Calculated properties

| compound | symmetry | case | method | remark | result |
|---|---|---|---|---|---|
| monoclinic ZrO2 | P21/c | Cl on O's site next to Mg on Zr's site, charge 0, spin 1/2, on the O site with 3 Zr at a mean 2.09 Å, about C1 symmetry, nucleus: Zr with 7 O at 2.09 to 2.21 Å and 1 Cl at 3.26 Å, 2.14 Å from the atom with the most spin | PBEsol on HSE06 geometries | this charge is never the stable one | quadrupole coupling eQVzz/h of ⁹¹Zr -33.1 MHz; net spin on the atom (in its Voronoi cell) -0.011 electrons |
| hafnium oxide | Pca21 | Zr_Hf-Ta_Hf, charge -1, spin 1, about C1 symmetry, nucleus: Zr with 7 O at 2.06 to 2.32 Å, part of the defect, 3.34 Å from the atom with the most spin | DFT-HSE06 | not checked against measurements; the electron may be partly the host's own | quadrupole coupling eQVzz/h of ⁹¹Zr 17.7 MHz; field-gradient asymmetry η 0.63 |
| hexagonal lanthanum oxide | P-3m1 | Zr_La-Y_La, charge 0, spin 1/2, about Cs symmetry, nucleus: Zr with 5 O at 2.06 to 2.13 Å, part of the defect and with the most spin | PBEsol on HSE06 geometries | this charge is never the stable one; the sign means little, as η is near 1 | quadrupole coupling eQVzz/h of ⁹¹Zr -48.0 MHz |
| aluminum nitride | - | Zr_Al-Ga_Al, charge 0, spin 1/2, about Cs symmetry, nucleus: Zr with 5 N at 2.06 to 2.72 Å, part of the defect and with the most spin | DFT-HSE06 | not checked against measurements | quadrupole coupling eQVzz/h of ⁹¹Zr -21.2 MHz; field-gradient asymmetry η 0.35 |
| ordered Hf0.5Zr0.5O2 | Pc | Ta_Hf-Sr_Hf, polar orthorhombic phase, Hf and Zr in alternate (001) planes, charge 0, spin 1/2, about C1 symmetry, nucleus: Zr with 7 O at 2.03 to 2.29 Å, 4.01 Å from the atom with the most spin | PBEsol on HSE06 geometries | this charge is never the stable one | quadrupole coupling eQVzz/h of ⁹¹Zr 22.9 MHz; net spin on the atom (in its Voronoi cell) 0.010 electrons |
| α-alumina | - | Zr_Al-Ga_Al, charge 0, spin 1/2, about C1 symmetry, nucleus: Zr with 6 O at 2.00 to 2.19 Å, part of the defect and with the most spin | DFT-HSE06 | not checked against measurements; this charge is never the stable one | quadrupole coupling eQVzz/h of ⁹¹Zr -48.3 MHz; field-gradient asymmetry η 0.23 |
| cubic yttrium oxide | Ia-3 | Zr_Y-F_O, charge -1, spin 1/2, on the Y site with 6 O at a mean 2.28 Å, about C1 symmetry, nucleus: Zr with 5 O at 2.07 to 2.44 Å, part of the defect, 3.94 Å from the atom with the most spin | DFT-HSE06 | not checked against measurements | quadrupole coupling eQVzz/h of ⁹¹Zr -75.3 MHz; field-gradient asymmetry η 0.41 |
| ZrSiO4 | I41/amd | interstitial H next to interstitial H, charge -1, spin 1/2, about C1 symmetry, nucleus: Zr with 8 O at 2.15 to 2.30 Å and 2 H at 2.29 to 2.46 Å, 3.63 Å from the atom with the most spin | DFT-HSE06 | not checked against measurements; this charge is never the stable one | quadrupole coupling eQVzz/h of ⁹¹Zr 24.4 MHz; field-gradient asymmetry η 0.36 |